## AlNbO4 (Cmmm), +2.4% biaxial strain in the (010) plane
HSE06@PBE results
calculated band gap: 3.4 eV

## Hf2Mn4Si5 (Ibam, #72)
PBE results
a-axis length: 7.507 Å
lattice constant b: 15.75 Å
cell length c: 5.020 Å

## Li2NbBiO6 (R3), +1.2% biaxial strain in the (0001) plane
HSE06@PBE results
calculated smallest valence-to-conduction band gap at the same k-point: 2.829 eV

## In2BAs3 (P3m1), +2% biaxial strain in the (0001) plane
PBE results
lattice strain perpendicular to the (0001) planes: -0.972 %

## NiMnCoFe3 (P4mm, #99)
LDA results
remark: doubtful
density of electronic states g(E) within roughly 0.2 eV on either side of the Fermi level: 1.585 states/eV per atom

## VScCa2O6 (I4/m, #87), +2% biaxial strain in the (001) plane
LDA results
hole conductivity effective mass (directional harmonic mean): 2.250 m0
energy difference ΔE with respect to the unstrained lattice: 8.167 meV per atom
average in-plane normal stress (+ tensile, − compressive): 5.824 GPa

## GaLaSrO4 (I4mm, #107), -0.75% biaxial strain in the (110) plane
vdW-DF-cx results
volume per atom: 13 A^3/atom

## LiAg2 (P-3m1)
PET-OMAD-S (machine-learned potential) results
remark: without LO-TO splitting
highest-frequency Γ mode without LO–TO splitting: 373 1/cm

## ZrHfGe2O8 (I-4m2, #119)
PBE results
bulk modulus: 194 GPa

## BaB2ZrO6 (R-3, #148)
PBEsol results
hole conductivity effective mass (directional harmonic mean): 3.282 m0

## Si5C (I-4m2, #119), +2% uniaxial strain along [001]
Tersoff (force field) results
remark: doubtful: it relaxed to a cell whose proportions differ from the given one's by over 8%
energy difference ΔE with respect to the unstrained lattice: 2.318 meV per atom
uniaxial stress (tension positive): 2.341 GPa

## InGa2Al2P5 (R3m), -3% biaxial strain in the (11-20) plane
PBEsol results
electron effective mass: 0.36 m0

## ZnMg2O3 (P-3m1, #164), -1.5% uniaxial strain along [0001]
rigid-ion Morse (force field) results
energy difference ΔE with respect to the unstrained lattice: 1.803 meV per atom
uniaxial stress (tension positive): -4.077 GPa

## TiMg14Li (Amm2, #38)
PBE results
remark: doubtful: it includes the strain energy of another functional's geometry
formation energy: 0.0 eV atom⁻¹

## NbZrHf2O8 (Amm2, #38)
LDA results
remark: doubtful
density of electronic states g(E) within roughly 0.4 eV on either side of the Fermi level: 0.305 states/eV per atom

## TiSe2, sheet
PBEsol results
density of electronic states g(E) within roughly 0.2 eV on either side of the Fermi level: 0.309 states/eV per atom